Crystal; Symmetry; System; Functional; Remark; Result; measured
In2GeSiO7; Cm; -; DFT (PBEsol); doubtful; hole mass (harmonic mean over directions) 2.243 m_e; -
rhombohedral Na2NbO6Ta; R3; -; DFT (PBEsol); doubtful; hole mass (harmonic mean over directions) 3.361 m_e; -
tetragonal Cl12Cs3Pt2Rb; P-4m2; -; DFT (PBEsol); doubtful; hole mass (harmonic mean over directions) 3.543 m_e; -
HfTi3O8; Cmmm; +3% biaxial strain in the (100) plane, other dimensions held; GFN1-xTB (tight binding); -; "hole mass (harmonic mean over directions) 0.908 m_e; energy relative to the unstrained cell 17.26 meV/atom; mean in-plane stress, positive in tension 8.780 GPa"; -
rhombohedral AlInO4Zn; R3m; -; RPBE; -; hole mass (harmonic mean over directions) 2.392 m_e; -
tetragonal O4TaY; I-4m2; constrained to the ScTaO4 lattice; r2SCAN meta-GGA; -; hole mass (harmonic mean over directions) 2.166 m_e; -
cubic O6Pb2TiZr; Fm-3m; -; DFT (PBEsol); -; hole mass (harmonic mean over directions) 0.442 m_e; -
rhombohedral BGaP2; R3m; -; DFT (PBE); -; "hole mass (harmonic mean over directions) 0.261 m_e; shear modulus (Hill average) 77.93 GPa; Young's modulus (Hill average) 186.6 GPa; elastic constant C11 199.1 GPa; elastic constant C12 46.55 GPa"; -
triclinic O8SiSn2Ti; P-1; -; LDA+U; -; hole mass (harmonic mean over directions) 1.664 m_e; -
tetragonal AlLa2O6Sc; P4/mmm; -; DFT (PBEsol); -; hole mass (harmonic mean over directions) 0.744 m_e; -
4H-Si; -; -; DFT (PBE); -; hole mass (harmonic mean over directions) 0.282 m_e; Si (phase not stated): hole mass = 0.16 m_e (lowest hole mass)
monoclinic CdGeH2O4; Pm; -; DFT (PBE); -; hole mass (harmonic mean over directions) 1.499 m_e; -
tetragonal ordered Sn0.5Ge0.5O; P4mm; -; r2SCAN+rVV10; -; hole mass (harmonic mean over directions) 1.097 m_e; -
alpha-Si3N4; P31c; -1% biaxial strain in the (0001) plane; DFT (PBE); doubtful; hole mass (harmonic mean over directions) 1.485 m_e; -
monoclinic ordered Sn0.5Si0.5O2; P2; +2% uniaxial deformation along [010]; PBEsol+D3; -; hole mass (harmonic mean over directions) 4.211 m_e; -
tetragonal AlCu2InSe4; I-4; +3% uniaxial deformation along [100]; DFT (PBEsol); doubtful: the gap is so narrow that the bands may be inverted; hole mass (harmonic mean over directions) 0.098 m_e; -
ordered Hf0.75Ti0.25S2; -; 2D sheet; DFT (PBEsol); -; hole mass (harmonic mean over directions) 0.209 m_e; -
tetragonal Al2NbO8Ta; I-4; -; DFT (PBE); -; hole mass (harmonic mean over directions) 1.021 m_e; -
β-tridymite SiO2; P63/mmc; +1.2% uniaxial strain along [11-20]; DFT (PBEsol); doubtful; hole mass (harmonic mean over directions) 1.628 m_e; -
orthorhombic O6Pb2SnTi; Pmm2; -; r2SCAN+rVV10; doubtful; hole mass (harmonic mean over directions) 0.691 m_e; -
trigonal Ge2Sc2Te5; P-3m1; ε_biax = -1% in the (0001) plane; r2SCAN+rVV10; -; "hole mass (harmonic mean over directions) 0.643 m_e; energy relative to the unstrained cell 1.669 meV/atom; mean in-plane stress, positive in tension -0.952 GPa"; -
Al3P2As; P3m1; -; DFT (PBEsol); -; "hole mass (harmonic mean over directions) 0.307 m_e; shear modulus (Hill average) 43.63 GPa; Young's modulus (Hill average) 111.1 GPa; elastic constant C11 148.7 GPa; elastic constant C12 52.98 GPa"; -
MgZnSe2; R-3m; -1% uniaxial strain along [0001]; DFT (PBE); doubtful; hole mass (harmonic mean over directions) 0.552 m_e; -
orthorhombic Ge3O8Ti; Immm; -; MS2; -; hole mass (harmonic mean over directions) 1.479 m_e; -